compound & symmetry & case & method & remark & result \\
\hline
tetragonal Cu1 Sb2 U1 & P4/nmm & - & PET-OMat-S (machine-learned potential) & - & E$_f$ -0.22 eV per atom \\
cubic perovskite SrSiO$_3$ & - & -1.5% biaxial strain parallel to (001) & TASK & doubtful & reciprocal of the direction-averaged inverse hole effective mass 1.059 m_e \\
Zr3Rh4Ni & P4/mmm & - & PET-OMat-S (machine-learned potential) & - & stiffness matrix element C44 53.69 GPa; ν$_H$ 0.406; longitudinal wave velocity of the polycrystalline aggregate 4.660 km s⁻¹; polycrystalline transverse sound velocity 1.850 km s⁻¹; Debye characteristic temperature from elastic data 245.1 K \\
cubic Al1 Co7 & Fm$\bar{3}$m & - & AM05 & - & E$_f$ -0.07 eV per atom \\
tetragonal Ag2 B1 Ga1 Se4 & I$\bar{4}$2m & - & PBEsol & - & configurational energy (I$\bar{4}$ ordering taken as zero) 62.56 meV/atom \\
Pd2CuIn & P4/mmm & - & PBEsol & - & electronic density of states near the Fermi level (within about 0.2 eV) 0.210 states/eV per atom; Fermi-surface average of v$_F$ 6.204 10⁵ m/s \\
tetragonal Fe8 Ga1 N4 & I4/m & - & r2SCAN & - & volume per atom 9.8 Å^3/atom \\
trigonal As1 Ga2 In4 P5 & P3m1 & - & PET-MAD-S 1.6 (machine-learned potential) & - & lowest optical phonon frequency at Γ (imaginary shown as negative) 34.85 cm-1 \\
Bi2 Ge2 Te5 & - & freestanding sheet & PBEsol & - & effective mass of electrons 0.10 m_e \\
trigonal C1 Hf4 P1 Si2 & P$\bar{3}$m1 & - & SOGGA & - & electronic density of states near the Fermi level (within about 0.2 eV) 0.404 states/eV per atom \\
rhombohedral Ag6 Pt1 & R$\bar{3}$m & at 10 GPa & LDA (VWN) & - & electronic density of states near the Fermi level (within about 0.2 eV) 0.269 states/eV per atom \\
monoclinic Ag2 Ge1 Mg1 Se3 Te1 & Cm & - & r2SCAN & - & E$_f$ -0.47 eV per atom \\
Cu2Ag & P63/mmc & - & optB86b-vdW & - & computed electronic band gap 0.00 eV \\
Ti4TaAl5 & P4/mmm & -0.8% biaxial strain in the (001) plane & r2SCAN & - & lattice strain Δd/d$_0$ of the (001) planes 0.766 % \\
tetragonal Cu1 La2 Ni4 Si3 & P$\bar{4}$m2 & - & LAK & - & computed electronic band gap 0.00 eV \\
B2AsBi & R3m & +1% uniaxial strain along [11-20] & PBEsol & - & volume per atom 16.9 Å^3/atom \\
orthorhombic Cd1 Cu2 Hf1 Se2 Te2 & Fmm2 & - & PET-MAD-S 1.6 (machine-learned potential) & - & volume per atom 27.0 Å^3/atom \\
cubic Cd1 Pd2 Sc1 & Fm$\bar{3}$m & - & WC & doubtful: it includes the strain energy of another functional's geometry & E$_f$ -0.74 eV per atom \\
Ni5Cu3 & R-3m & - & SevenNet-0 (machine-learned potential) & - & bulk elastic modulus 183 GPa \\
rhombohedral Cl3 Na1 & R$\bar{3}$m & -1% [1$\bar{1}$00] uniaxial strain & PBEsol & - & effective mass of electrons 0.71 m_e \\
rhombohedral ordered Ca$_{0.5}$Sr$_{0.5}$S$_{0.5}$Te$_{0.5}$ & R3m & - & r2SCAN & - & effective mass of electrons 0.40 m_e \\
rhombohedral Cd5 Mg2 Te7 & R3m & -0.8% [0001] uniaxial strain & HSE06 & - & computed minimum direct band gap 1.881 eV \\
tetragonal Mg1 Zn1 Zr1 & P4/nmm & at the lattice parameters of MgZrAg & LDA & - & electronic density of states near the Fermi level (within about 0.2 eV) 0.712 states/eV per atom \\
cubic Bi1 Lu1 & Pm$\bar{3}$m & - & SCAN & - & electronic density of states near the Fermi level (within about 0.2 eV) 0.783 states/eV per atom \\
rhombohedral Bi6 O12 Os1 & R$\bar{3}$ & at 4 GPa & PBEsol & - & volume per atom 14.3 Å^3/atom \\
IrMn & P4/mmm & +1.2% shear strain between [110] and [001] & PBEsol+DMFT & - & largest long-lived d-shell local moment in the paramagnetic state 1.782 Bohr magnetons; maximum instantaneous local moment of a d shell 2.632 Bohr magnetons; mass enhancement m*/m 3.481 \\
Ti3Co2Cu & P-3m1 & - & SCAN+rVV10 & doubtful: it includes the strain energy of another functional's geometry & E$_f$ -0.39 eV per atom \\
tetragonal Co4 Ni3 & I4/mmm & - & PBEsol & - & magnetic moment 1.19 Bohr magnetons per atom \\
orthorhombic Hf2 O6 Pb1 Sr1 & Imm2 & - & PBEsol & - & reciprocal of the direction-averaged inverse hole effective mass 1.775 m_e; optical transition energy (median) 6.776 eV \\
tetragonal Cu5 Ni2 Pt1 & I4/mmm & - & SevenNet-l3i5 (machine-learned potential) & without LO-TO splitting & highest-frequency Γ mode without LO–TO splitting 264 cm-1 \\
tetragonal Au1 Cu2 In2 Ni1 Zr2 & P$\bar{4}$m2 & - & SevenNet-l3i5 (machine-learned potential) & - & E$_f$ -0.36 eV per atom \\
orthorhombic Au5 Mo1 & Cmmm & - & r2SCAN & not the ground state & magnetic moment 0.51 Bohr magnetons per atom \\